compound	symmetry	case	method	result
PrFe6In6	Immm, orthorhombic	-	GGA-PBE	formation energy 0.0 eV/atom
VCuBr2F	P2/m, monoclinic	at 2.5 GPa	GGA-PBEsol	volume 19 Å³/atom